Simulation summary

amorphous Al2O3 with 7.2 OH per nm², intact adsorbed tBuNH2, coverage 0.90 per nm² by r2SCAN on r2SCAN+rVV10 geometries (remark: one small patch, and a learned potential made the glass; the surface is metastable, as it has a lower form) => vacuum level with the adsorbate relative to that of the adsorbate-free surface -0.82 eV